Computed values

compound  space group  theory  V/N [Å³ per atom]
BiLi12Sb3  Pm-3m  DFT (r2SCAN)  17.8
Mg2SnSiO6  R3  DFT (r2SCAN)  9.9